DFT results

We ran r2SCAN on the (01-12) face of K4Zr5O12 [P-3m1, trigonal] and found that its surface energy per unit area is 1.1 J/m².